When Si-O bond breaking by acid hydrolysis (H3O⁺, aqueous) in the SiF3-OSiH3 cluster model of SiO2 (extra explicit waters: 6, etchant: 1 M, mechanism: associative) is calculated with B3LYP-D4/C-PCM (remark: this method missed its lab check; rough, as its top isn't a saddle; probably too high, as the hydronium must stay beside the bond), the Gibbs free energy at 25 °C of the upper point relative to the lower point (points taken from the ωB97M-V barrier) is 42.6 kJ mol⁻¹.

When the wet-etch step in which HF in water breaks the Zr-O bond of the ZrO2 cluster model Zr(OH)3-OZr(OH)3 (1 M etchant, 2 more waters treated explicitly, bond from the metal to the incoming group forms first) is calculated with B3LYP-D4/C-PCM (remark: this method missed its lab check; the metal has fewer neighbors than in many solids, so may react far more easily than its film; the metal may hold too few waters; ωB97M-V's barriers on metals are below measured ones; forms with a further bridge, which can be much lower, were left out), the Gibbs free energy at 25 °C of the upper point relative to the lower point (points taken from the ωB97M-V barrier) is 61.6 kJ mol⁻¹.

We ran B3LYP-D4/C-PCM on the wet-etch step in which HBr in water breaks the Al-As bond of the AlAs cluster model AlCl2(H2O)-AsH2 (direct reaction with 1 M pre-associated etchant without forming an adduct, 3 extra explicit solvent waters) (remark: this method missed its lab check; another path, with a much lower barrier, may be taken instead; the metal has fewer neighbors than in many solids, so may react far more easily than its film; the metal may hold too few waters; ωB97M-V's barriers on metals are below measured ones) and found that its Gibbs free energy at 25 °C of the upper point relative to the lower point (points taken from the ωB97M-V barrier) is 39.5 kJ mol⁻¹.

When the aqueous cleavage of the Ge-O bond of Ge(OH)3-OSiH3 (a cluster model of SiGe's oxide) by H3PO4 (2 further explicit waters, etchant at 1 mol/L, associative path) is calculated with B3LYP-D4/C-PCM (remark: this method missed its lab check), the Gibbs free energy at 25 °C of the upper point relative to the lower point (points taken from the ωB97M-V barrier) is 35.3 kJ mol⁻¹.

When Si-H bond cleavage in SiH(GeH3)(OH)-H (SiGe cluster model) by aqueous HF (extra explicit waters: 3, etchant: 1 M, mechanism: associative) is calculated with B3LYP-D4/C-PCM (remark: this method missed its lab check), the Gibbs free energy at 25 °C of the upper point relative to the lower point (points taken from the ωB97M-V barrier) is 77.6 kJ mol⁻¹.

When the wet-etch step in which H3PO4 in water breaks the Si-N bond of the SiCN cluster model SiF3-NHSi(CH3)3 (extra explicit waters: 3, etchant: 1 M, mechanism: associative) is calculated with B3LYP-D4/C-PCM (remark: this method missed its lab check; rough, as its top isn't a saddle; ωB97M-V's Si-N barriers are far below those from measured etch rates), the Gibbs free energy at 25 °C of the upper point relative to the lower point (points taken from the ωB97M-V barrier) is 73.1 kJ mol⁻¹.

We ran B3LYP-D4/C-PCM on the aqueous oxidation of the Si-H bond of Si(CH3)3-H (a cluster model of hydrogen-rich SiC or SiCO) by H2O2 (one-step oxidation, [etchant] = 1 M, 3 extra explicit H2O) (remark: this method missed its lab check; B3LYP-D4 and ωB97M-V disagree, so the saddle may be misplaced) and found that its Gibbs free energy at 25 °C of the upper point relative to the lower point (points taken from the ωB97M-V barrier) is 121.8 kJ mol⁻¹.

We ran B3LYP-D4/C-PCM on the aqueous cleavage of the Si-B bond of SiH2(OH)-BH3⁻ (a cluster model of boron-doped silicon) by water (helped by NH3) (3 extra explicit H2O, [etchant] = 1 M, direct route, no adduct) (remark: this method missed its lab check) and found that its Gibbs free energy at 25 °C of the upper point relative to the lower point (points taken from the ωB97M-V barrier) is 127.7 kJ mol⁻¹.

We ran B3LYP-D4/C-PCM on the oxidation of Ge(OH)F2–SiH3 (SiGe model cluster) at the Ge–Si bond by CH3COOOH(aq) (reactants plus 3 explicit H2O, etchant conc. 1 M, multistep oxidative route) (remark: this method missed its lab check; B3LYP-D4 and ωB97M-V disagree, so the saddle may be misplaced; ωB97M-V's barriers for Ge and SiGe are far above those from measured etch rates) and found that its Gibbs free energy at 25 °C of the upper point relative to the lower point (points taken from the ωB97M-V barrier) is 30.7 kJ mol⁻¹.

We ran B3LYP-D4/C-PCM on the aqueous cleavage of the Si-Si bond of SiHF2-SiH3 (a cluster model of silicon) by F⁻ with NH4⁺ (3 further explicit waters, etchant at 1 mol/L, its parts already together, associative path) (remark: this method missed its lab check) and found that its Gibbs free energy at 25 °C of the upper point relative to the lower point (points taken from the ωB97M-V barrier) is 93.6 kJ mol⁻¹.

We ran B3LYP-D4/C-PCM on the Si-N bond-breaking step for H-rich SiN_x:H or polysilazane (cluster model SiH3-NHSiH3) reacting with H3PO4 in water (extra explicit waters: 3, etchant: 1 M, mechanism: associative) (remark: this method missed its lab check; rough, as its top isn't a saddle; ωB97M-V's Si-N barriers are far below those from measured etch rates) and found that its Gibbs free energy at 25 °C of the upper point relative to the lower point (points taken from the ωB97M-V barrier) is 58.9 kJ mol⁻¹.

We ran B3LYP-D4/C-PCM on Si–Si bond oxidation by H2O2 in the presence of HF in water (Si(SiH3)2F-SiH3 cluster model of Si) (3 additional explicit water molecules, 1 M preassociated etchant, stepwise oxidation) (remark: this method missed its lab check) and found that its Gibbs free energy at 25 °C of the upper point relative to the lower point (points taken from the ωB97M-V barrier) is 81.3 kJ mol⁻¹.

When aqueous H2O2 oxidizing the Si-Si bond of the silicon model cluster SiH3-SiH3 (reactants plus 6 explicit H2O, etchant conc. 1 M, multistep oxidative route) is calculated with B3LYP-D4/C-PCM (remark: this method missed its lab check), the Gibbs free energy at 25 °C of the upper point relative to the lower point (points taken from the ωB97M-V barrier) is 119.3 kJ mol⁻¹.

When the breaking of the germanium-germanium bond in Ge(GeH3)(OH)F-GeH3 (a molecular model of germanium) by the HF2⁻ ion in water (extra explicit waters: 3, etchant: 1 M, mechanism: associative) is calculated with B3LYP-D4/C-PCM (remark: this method missed its lab check; ωB97M-V's barriers for Ge and SiGe are far above those from measured etch rates), the Gibbs free energy at 25 °C of the upper point relative to the lower point (points taken from the ωB97M-V barrier) is 138.9 kJ mol⁻¹.

We ran B3LYP-D4/C-PCM on water-induced Si–Si bond scission in the SiH2(SiH3)-SiH3 cluster model of silicon in aqueous solution (microsolvated with 1 extra H2O, in neat H2O, adduct-free direct route) (remark: this method missed its lab check) and found that its Gibbs free energy at 25 °C of the upper point relative to the lower point (points taken from the ωB97M-V barrier) is 171.7 kJ mol⁻¹.

When the aqueous cleavage of the Si-N bond of Si(NH2)F2-N(SiH3)2 (a cluster model of silicon nitride) by HF with H3PO4 (3 further explicit waters, etchant at 1 mol/L, its parts already together, associative path) is calculated with B3LYP-D4/C-PCM (remark: this method missed its lab check; another of the molecules may react from a side branch more easily; rough, as its top isn't a saddle; ωB97M-V's Si-N barriers are far below those from measured etch rates), the Gibbs free energy at 25 °C of the upper point relative to the lower point (points taken from the ωB97M-V barrier) is 18.2 kJ mol⁻¹.